crystal  case  method  remark  initial-state chemical shift of the O 1s binding energy from its mean in the defect-free film [eV]  initial-state ΔBE(O 1s) vs. the same atom without the defect [eV]
amorphous InGaZnO$_4$ (a-InGaZnO$_4$)  O atom (bonded to 2 In, 1 Ga and 1 Zn; 3.11 Å from the defect) at an O vacancy holding one H (charge +1; as H on metal; the missing O was bonded to 1 In and 3 Ga; nearest metals Ga at 2.0 Å, Ga at 2.3 Å, Ga at 2.4 Å, In at 2.5 Å and Ga at 3.7 Å)  r²SCAN  not checked against measurements; a learned potential made the glass; without the cell's charged background, about 0.2 eV higher per unit of positive charge; with the core hole its sign may differ  0.26  0.14